Compound, Space group, Method, Result
ZnCo4O5, I-4, r2SCAN+U, ρ_calc 5.33 g/cm3
WIr, Cmcm, PBE, ρ_calc 20.20 g/cm3; cohesive energy 7.99 eV per atom; total density of states (TDOS) at EF 1.04 per eV per atom